Calculated properties

Formula & Symmetry & Functional & Remark & Hole effective mass mh* harmonically averaged over directions [m₀] \\
\hline
ordered Ge0.25Si0.75O2 & Fmm2, no. 42 & PBE & doubtful & 1.547 \\
Sc3InO6 & Cm, no. 8 & RPBE & - & 2.835 \\